Compound, Case, Theory, Remark, Si-H bond length in the transition state (breaking bond) [Å], "Imaginary frequency of the transition state (magnitude, rigid slab) [cm⁻¹]", "q_ads(TS), net Bader charge [e]", ZPVE correction to the forward barrier height [eV]
"loss of hydrogen to the surface, cyclo[CH(SiH)CHCHCHCH]* → cyclo[CH(Si)CHCHCHCH]* + H*, on Ru/Si-terminated CsCl-type RuSi(110)", -, rev-vdW-DF2, -, 3.31, 275, -0.17, -0.10
the reaction SiHF* → SiF* + H* on Si-terminated MnP-type RhSi(011) (axes b < a < c), -, rev-vdW-DF2, -, 1.66, 52, 0.11, -0.05
the reaction SiH2OH* → SiHOH* + H* on Si-terminated Mo3Si(110), -, rev-vdW-DF2, -, 2.32, 445, -0.35, -0.05
decomposition of adsorbed cyclo[C(CH₂CH₃)(SiH)CHCHCHCH] to adsorbed cyclo[C(CH₂CH₃)(Si)CHCHCHCH] and adsorbed H on Si-terminated IrSi(011) (cell axes b < a < c), -, rev-vdW-DF2, -, 2.22, 313, -0.29, -0.05
SiHI* → SiI* + H* on the Ni/Si-terminated NiSi(010) surface (lattice parameters b < a < c), -, rev-vdW-DF2, -, 2.44, 332, 0.01, -0.06
SiH₃OH* dissociation to SiH₂OH* + H* at the (321) surface of molybdenum, -, rev-vdW-DF2, it probably has a faster way to split, 2.01, 519, -0.73, -0.11
"loss of one H atom from adsorbed SiH₂Br₂ to the surface, forming SiHBr₂* and H*, on Si-terminated MoSi₂(112) in the tetragonal phase", -, rev-vdW-DF2, -, 1.62, 92, -0.25, -0.06
reaction SiH4* → SiH3* + H* on Si-terminated CoSi2(111) precovered with 3.6 CO per nm², slab cell with a surface area of 1.12 nm², rev-vdW-DF2, -, 1.74, 566, -0.18, -0.06
the reaction SiH2Cl* → SiHCl* + H* on Si-terminated NiSi2(111), -, rev-vdW-DF2, -, 1.74, 84, -0.38, -0.06
SiH₄* dissociation to SiH₃* + H* on Si-terminated PtSi(011) (cell axes ordered b < a < c), -, rev-vdW-DF2, -, 1.69, 330, -0.16, -0.04
"decomposition SiH₃CH₂CHCH₂* → SiH₂CH₂CHCH₂* + H* over Ni-terminated δ-Ni₂Si(100), indexed with b < a < c", -, rev-vdW-DF2, it probably has a faster way to split, 2.09, 374, -0.05, -0.04
SiH₂F(ads) → SiHF(ads) + H(ads) on Si-terminated NbSi₂(101̄2), -, rev-vdW-DF2, further bonds break past the saddle, 2.08, 487, -0.64, -0.12